Computed values

formula; space group; system; method; remark; result
hexagonal yttrium rhodium silicide Y2Rh3Si; P63/mmc, no. 194; (10-10) facet, 9.5 Å film; optB88-vdW; -; DOS near EF (about ±0.2 eV) 0.715 states/eV per atom
rhombohedral palladium selenide PdSe; R3m, no. 160; (11-20) facet, 10.6 Å film; DFT-r2SCAN; -; DOS near EF (about ±0.2 eV) 0.453 states/eV per atom
hexagonal intermetallic ZrAuCu; P-6m2, no. 187; (11-20) facet, 11.2 Å film; HISS; -; DOS near EF (about ±0.2 eV) 0.619 states/eV per atom
MgZrPdZn; F-43m; (110) surface, 13.7 Å film; HISS; -; DOS near EF (about ±0.2 eV) 0.431 states/eV per atom
orthorhombic ruthenium chromium oxide RuCrO4; Cmmm, no. 65; (010) facet, 9.6 Å film; optB86b-vdW; doubtful; "DOS near EF (about ±0.2 eV) 0.653 states/eV per atom; degree of spin polarisation around EF 24.08 %; largest on-site spin moment 2.148 μB"
bcc Ta; -; -; r²SCAN+SOC; -; "DOS near EF (about ±0.2 eV) 1.311 states/eV per atom; Fermi velocity averaged over the Fermi surface 5.917 10⁵ m/s"
tetragonal silver copper tin selenide Ag2CuSnSe4; I-42m, no. 121; (100) facet, 11.4 Å film; DFT (LDA); -; DOS near EF (about ±0.2 eV) 0.436 states/eV per atom
HfZrV2Se8; C2/m; sheet, 1 layer; DFT-r2SCAN; -; "DOS near EF (about ±0.2 eV) 0.279 states/eV per atom; degree of spin polarisation around EF 62.55 %; largest on-site spin moment 1.439 μB"
orthorhombic intermetallic NbW2Mo4; Fmmm, no. 69; (100) facet, 4.7 Å film; DFT-HSE06; -; DOS near EF (about ±0.2 eV) 0.625 states/eV per atom
monoclinic intermetallic AgZn4; C2/m, no. 12; (001) facet, 5.5 Å film; DFT-HSE06; doubtful; DOS near EF (about ±0.2 eV) 0.325 states/eV per atom
tetragonal Na2Fe2OSe2; I4/mmm, no. 139; (100) facet, 6.0 Å film; DFT-PBEsol; -; "DOS near EF (about ±0.2 eV) 0.661 states/eV per atom; degree of spin polarisation around EF -38.94 %; largest on-site spin moment 3.124 μB"
tetragonal Sn5As4P; I4/mmm, no. 139; (100) facet, 4.0 Å film; DFT-PBEsol; doubtful; DOS near EF (about ±0.2 eV) 0.440 states/eV per atom